Formula  Case  Theory  Remark  Result
amorphous Si3N4 with 4.3 NH2 and 4.3 NH per nm²  reaction N-H* + Ru(tmm)(CO)3 → N-Ru(CO)3(tmm·H)* (Ru(tmm)(CO)3 = tricarbonyl(trimethylenemethane)ruthenium) at a full inhibitor layer of butylamine (bound by BuNH2 → C4H11N*; 1.7 per nm²), 1.16 nm² cell  HSE06-D3(BJ)//r2SCAN+rVV10  not checked against measurements; its edge-sharing tetrahedra may be unusually reactive; one patch of a glass that a learned potential made; other bonds change too; the slab has a lower form  reaction energy (from the separated reactants to the adsorbed products) -0.77 eV
the reaction MoO2Cl2* + B* → MoO2Cl* + BCl* on Mo(110)  -  RPBE//rev-vdW-DF2  this method puts whole depositions too far uphill  reaction energy (each species adsorbed separately) -0.05 eV
amorphous Al₂O₃ slab terminated by 7.2 F per nm²  reaction MoO2Cl2 → MoO2Cl* + Cl* at a full inhibitor layer of aniline (bound by aniline → aniline*; 0.9 per nm²), lateral cell area: 1.11 nm²  HSE06-D3(BJ)//r2SCAN+rVV10  not checked against measurements; in the adsorbed product the ligand only bridges to the surface; one patch of a glass that a learned potential made; the slab has a lower form  reaction energy (from the separated reactants to the adsorbed products) -0.69 eV
the reaction Ru(dmpd)2* + H* → Ru(dmpd)* + Hdmpd* on Ru(10-11)  Hdmpd: 2,4-dimethyl-1,3-pentadiene, dmpd: 2,4-dimethylpentadienyl  optB88-vdW//rev-vdW-DF2  this method puts whole depositions too far uphill  reaction energy (each species adsorbed separately) -3.80 eV
methyl-terminated amorphous SiO₂ with residual OH (2.8 Si-CH₃ and 1.4 OH per nm²), a model of SiOCH  reaction O-H* + Ru(EtCp)(dmpd) → O-Ru(EtCp)* + Hdmpd (Ru(EtCp)(dmpd) = (2,4-dimethylpentadienyl)(ethylcyclopentadienyl)ruthenium) at a full inhibitor layer of butylphosphonic acid (bound by BuPO3H2 + OH* → PC4H10O3* + H2O; 0.7 per nm²), lateral cell area: 1.45 nm²  HSE06-D3(BJ)//r2SCAN+rVV10  not checked against measurements; one patch of a glass that a learned potential made; the slab may have a lower form  reaction energy (from the separated reactants to the adsorbed products) 0.48 eV; reaction energy (from the separated reactants to the separated products) 1.59 eV
decomposition of adsorbed Al(CH₃)₂Cl to adsorbed Al(CH₃)₂ and adsorbed Cl on aluminum-terminated θ-CuAl₂(001) with 21.9 preadsorbed copper atoms per square nanometer  simulation cell of 1.46 nm² in the surface plane  r2SCAN+rVV10//rev-vdW-DF2  this method puts whole depositions too far uphill; the surface itself rearranges; the layer rearranges into a lower form than its reference; an adsorbed state may be short-lived; it may split as it lands; the layer has a lower arrangement that the search missed; the layer is metastable  reaction energy (each species adsorbed separately) -0.05 eV
AlHI(ads) → AlH(ads) + I(ads) on NiAl(110) with mixed Al/Ni termination  -  optB88-vdW//rev-vdW-DF2  this method puts whole depositions too far uphill  reaction energy (each species adsorbed separately) 0.05 eV
CHCO(a) → CHC(a) + O(a) on the Ir(111) facet  -  optB88-vdW//rev-vdW-DF2  not checked against measurements  reaction energy (each species adsorbed separately) 0.74 eV
Si(001) 2×1 surface without co-adsorbates  reaction SiHCl* → Si* + HCl(g) (elimination from an adsorbed fragment; the group's Cl leaves with one of its own H atoms) bridging the two atoms of one dimer (Si and Si), 2.36 nm² slab cell  r2SCAN+rVV10  not checked against measurements  reaction energy (to the separated products) 2.62 eV
MoO₂(NH)Cl* + H* → MoO₂(NH)* + HCl* on the Mo/N-terminated β-Mo₂N(001) surface  -  optB88-vdW//rev-vdW-DF2  this method puts whole depositions too far uphill; the program warned about an electronic state  reaction energy (each species adsorbed separately) 2.08 eV
the reaction Al(N(CH3)2)2Br* → Al(N(CH3)2)2* + Br* on Al-terminated Al3Ta(110)  -  rev-vdW-DF2  this method puts whole depositions too far uphill  reaction energy (each species adsorbed separately) 0.56 eV
Si₀.₅Ge₀.₅(100)-(2×1) surface, each dimer atom capped by one H  etch step (*Ge)2(*SiH)GeH + H2O2(g) → (*Ge)2GeH(OH) + *SiH(OH) (H2O2 breaking the Ge-Si dimer bond), lateral cell area of 1.22 nm²  r2SCAN+rVV10  not checked against measurements; one random arrangement of the alloy  reaction energy (from the separated reactants to the product) -4.71 eV